Calculated properties

Compound  Symmetry  Case  Theory  Surface energy [J/m2]
TaV  P21/m  (100) surface, 5.5 Å film  SevenNet-0 (machine-learned potential)  3.06